Simulation summary

Crystal & Space group & Case & Functional & Remark & Result \\
\hline
HfTaTe$_{4}$ & P2/m & - & PET-OMat-S (machine-learned potential) & doubtful: it includes the strain energy of another functional's geometry & formation energy -0.56 eV atom⁻¹ \\
CoIrW$_{6}$ & Pm-3 & - & PET-OMat-S (machine-learned potential) & - & formation energy 0.08 eV atom⁻¹ \\
MoSi$_{6}$TaW (100) & Fmm2 & 9.1 Å film & GGA-PBEsol & - & N(E) within ~0.2 eV of E$_{F}$ 0.586 states/eV per atom \\
C$_{5}$WZr$_{4}$ & R-3m & - & GGA-PBEsol & - & N(E) within ~0.4 eV of E$_{F}$ 0.246 states/eV per atom \\
CrHf2CN2 & P3m1 & neutral Cr-on-Hf antisite (next to 3 C and 3 N), 24-atom cell & r²SCAN & - & N(E) within ~0.4 eV of E$_{F}$ 0.308 states/eV per atom; spin polarization around the Fermi energy 27.66 %; net magnetic moment of the simulation cell (spin only) 12.11 Bohr magnetons; largest on-site spin moment 2.323 Bohr magnetons \\
AlAsCuI & R3m & sheet, 1 layer & PBE+D3(BJ) & - & N(E) within ~0.2 eV of E$_{F}$ 0.633 states/eV per atom \\
AuLa & Cmcm & Y-for-La substitution (YLa), 1 in 12 & r²SCAN & - & N(E) within ~0.4 eV of E$_{F}$ 0.746 states/eV per atom \\
K2TaNbO6 & P4/mmm & neutral O vacancy (next to 1 Nb and 1 Ta), 30-atom cell, from the pure elements & GGA-PBE & doubtful: it includes the strain energy of another functional's geometry & defect formation enthalpy ΔH$_{f}$ 5.60 eV \\